Computed values

Calculations on Cs3Nb2Cl9(0001) surface in #194 (Cs termination above 3 Cl, from the bulk band edges) with r²SCAN+rVV10 yield an EA of 3.44 eV. Calculations on monoclinic barium magnesium disilicate(001) surface (Ba termination above O) with DFT (r2SCAN) yield a surface energy σ of 1.23 J/m2. Calculations on Ba2Cu2CrF12(001) surface in #2 (F termination above F) with DFT (r2SCAN) yield a surface energy σ of 0.60 J/m2. With r²SCAN+rVV10, we obtain for TaIrSe4 in #31 a heat of formation of -0.75 eV per atom. With r²SCAN with HSE06 band edges, we obtain for Al at the Mg position in MgHf2O5 in #63 (remark: further charges may be stable) a no-phonon line energy for hole trapping by the defect in charge state 0 of 5.40 eV, a dFC (hole capture, initial charge state 0) of 1.37 eV, a ⟨ħω⟩ (h⁺ capture, initial q = 0) of 56 meV, a S (Huang–Rhys, lower bound) for h⁺ capture at q = 0 of 24.3, a classical energy barrier for hole capture by multiphonon emission at charge 0 of 2.98 eV and a peak emission energy Eem for hole capture at charge 0 (if radiative) of 4.03 eV. Calculations on Co at the Mg position in trigonal magnesium bismuthide (Wyckoff position 2d (1/3, 2/3, 0.37)) with r²SCAN+rVV10 with HSE06 band edges yield a (0/−1) defect level above the top of the valence band of 0.21 eV and a (0/−1) defect level below the bottom of the conduction band of 0.03 eV. Calculations on a Se vacancy in In2Te2Se in #9 (under the most favorable growth conditions for the defect) with r²SCAN+rVV10 with HSE06 band edges yield a formation energy (charge +2, Fermi level at VBM) of 0.68 eV, a formation energy (charge 0, Fermi level at VBM) of 0.61 eV, a formation energy (charge -1, Fermi level at VBM) of 2.10 eV and a formation energy (charge -2, Fermi level at VBM) of 3.64 eV. Calculations on the Ru interstitial in 2H-tungsten diselenide in #194 with hybrid DFT (HSE06) yield a (−1/−2) defect level above the top of the valence band of 1.40 eV and a (−1/−2) defect level below the bottom of the conduction band of 0.12 eV.